Computed values

Within PBEsol, Zn2CuCaSe4 (space group I-42m) is found to have an enthalpy of formation of -0.69 eV per atom. AlGaInScSe6 (space group R3) was studied in r2SCAN, where its enthalpy of formation equals -0.95 eV per atom.